Calculated properties

Calculations on Li<sub>3</sub>Ni<sub>2</sub>O<sub>6</sub>Ru (space group C2/m) with DFT-HSE06 yield a theoretical minimum direct band gap of 2.16 eV.

Calculations on CrF<sub>7</sub>Rb<sub>3</sub> (space group P4/mbm) with r2SCAN+U yield a B/G ratio of 2.16, a longitudinal wave velocity of 3.54 km s⁻¹, a shear-wave speed c<sub>s</sub> of 1.89 km s⁻¹, an average sound velocity of 2.11 km s⁻¹, a T<sub>D</sub> of 244 K and a minimum lattice thermal conductivity of 0.61 W/(m·K).

With DFT-r2SCAN, we obtain for Ir<sub>2</sub>SnTi (space group I4/mmm) a product of resistivity and electron mean free path along the least favourable axis of 78.3 ×10⁻¹⁶ Ω m².

Calculations on CuCrHfSe4 (space group Imma) with r2SCAN shifted to the HSE06 gap yield a n(0) of 3.38, an electronic dielectric constant of 11.5, an index of refraction n for 589 nm light of 3.68, an optical anisotropy Δn in the long-wavelength limit of 0.156, an optical anisotropy Δn (589 nm) of 0.415 and an absorption threshold for vertical transitions at α = 1 μm⁻¹ of 0.82 eV.

Calculations on Li<sub>2</sub>MnSbSe<sub>4</sub> (space group P2/m) with DFT-r2SCAN yield a magnetic moment of 0.53 μB per atom.

Calculations on Ti5Rh6Ge (space group P2/m) with DFT-r2SCAN yield a magnetic moment of 0.00 μB per atom.

With DFT-r2SCAN, we obtain for Cs3Sc(AsO4)2 (space group P-3m1) a m<sub>n</sub>* parallel to the (001) plane of 0.56 m0 and an effective electron mass in the c direction of 1.4 m0.

Calculations on CuPuS<sub>3</sub>Sn (space group P2<sub>1</sub>/m) with DFT-r2SCAN yield a m<sub>e</sub>* of 3.20 m0.